Within optPBE-vdW, Ti2NAs (P63/mmc, no. 194) is found to have a near-Fermi-level density of states (DOS, window half-width ≈ 0.4 eV) of 0.395 states/eV per atom.
Within r²SCAN+rVV10, RhCo3Ni2Al6 (Fmmm, no. 69) is found to have a near-Fermi-level density of states (DOS, window half-width ≈ 0.4 eV) of 0.270 states/eV per atom, a spin polarisation near the Fermi level of 19.75 % and a largest local magnetic moment (spin contribution) of 1.108 μB.
MgZr6Al (P4/mmm) was studied in HSE06, where its near-Fermi-level density of states (DOS, window half-width ≈ 0.4 eV) equals 0.719 states/eV per atom.
Within PBEsol, a neutral Ti-on-In antisite defect in Hf2TiInC (P4/mmm, no. 123) (30-atom cell) is found to have a near-Fermi-level density of states (DOS, window half-width ≈ 0.4 eV) of 0.673 states/eV per atom.